[GFN1-xTB (tight binding)] triclinic Sn2GeSi11 in P1: density of states within about 0.4 eV of the Fermi energy = 0.168 states/eV per atom
[PBEsol+DMFT] MgSc2MoO6 in R3: max. long-lived d moment (PM state) = 1.740 Bohr magnetons, max. d-shell μ_inst = 2.112 Bohr magnetons
[r2SCAN+SOC] tetragonal Zn5AgSc4 in P4/mmm, (1 1 0)-oriented surface, 9.3 Å slab: E_vac − EF = 3.9 eV
[MACE-MPA-0 (machine-learned potential)] BiSnO2Br in Fmm2: bulk modulus B = 49 GPa
[r2SCAN meta-GGA] Cu2GeS2Te in Imm2, N substituting for S, 1 in 10: substitution energy E_sub = 2.2 eV
[DFT (PBEsol)] CrFeNi14 in P4/mmm, Au substituting for Ni (site 1 of 5), 1 in 28: substitution energy E_sub = 0.4 eV
[r2SCAN meta-GGA] orthorhombic Au2Mg5Ba in Immm, calcium dopant on a magnesium site (2-fold site), 1/20 substitution: substitution energy E_sub = 0.1 eV
[r2SCAN meta-GGA] InGa3Al4SbAs7 in P1: calculated E_gap = 0.8 eV